First-principles data

When Cs3Er2Br9 in R-3c is calculated with r2SCAN+rVV10, the rms displacement along one axis at 0 K (Cs) is 0.054 Å, the rms displacement along one axis at 0 K (Er) is 0.039 Å and the rms displacement along one axis at 0 K (Br) is 0.055 Å.
When Li3VO4·6H2O in R3 is calculated with DFT (r2SCAN), the electronic permittivity is 2.46, the ionic permittivity is 3.43, the refractive index is 1.57, the birefringence is 0.003, the reflectance below the gap is 0.049 and the electronic polarisability is 17.9 Å³ per formula unit.
We ran r2SCAN + SOC on mobile electrons in orthorhombic GaInN<sub>2</sub> in Pmc2<sub>1</sub>, no. 26 and found that its highest power factor over relaxation time (300 K) is 1.2 ×10¹⁰ W/(m K² s), its highest power factor over relaxation time (600 K) is 3.4 ×10¹⁰ W/(m K² s) and its highest power factor over relaxation time (900 K) is 6.2 ×10¹⁰ W/(m K² s).
We ran DFT (r2SCAN) on orthorhombic Ga<sub>2</sub>Ni<sub>2</sub>Ca<sub>3</sub> in Pbcm, no. 57 and found that its nearest neighbours (Ni–Ga) is 2.45 Å, its nearest neighbours (Ca–Ni) is 2.85 Å and its nearest neighbours (Ca–Ga) is 2.92 Å.
We ran DFT (r2SCAN) on monoclinic ZrNa<sub>2</sub>Se<sub>3</sub> in C2/m, no. 12 (remark: without LO-TO splitting) and found that its highest zone-center phonon frequency is 241 cm-1.
We ran HSE06 + SOC on p-type transport in cubic Ag<sub>2</sub>O and found that its Seebeck coefficient at 900 K (doping 1e+18 per cm³) is 610 μV/K, its Seebeck coefficient at 900 K (doping 1e+19 per cm³) is 486 μV/K, its Seebeck coefficient at 900 K (doping 1e+20 per cm³) is 302 μV/K and its Seebeck coefficient at 900 K (doping 1e+21 per cm³) is 164 μV/K.
When monoclinic GaCuRbF<sub>6</sub> in C2, no. 5 (300 K) is calculated with DFT (r2SCAN), the frequency below which heat is carried in 100 nm grains (50%) is 45 cm-1 and the frequency below which heat is carried in 100 nm grains (90%) is 189 cm-1.
We ran HSE06 + SOC on p-type transport in monoclinic Mg<sub>2</sub>Ba<sub>2</sub>P<sub>3</sub> in C2/m, no. 12 and found that its highest power factor over relaxation time (300 K) is 6.5 ×10¹⁰ W/(m K² s), its highest power factor over relaxation time (600 K) is 11 ×10¹⁰ W/(m K² s) and its highest power factor over relaxation time (900 K) is 13 ×10¹⁰ W/(m K² s).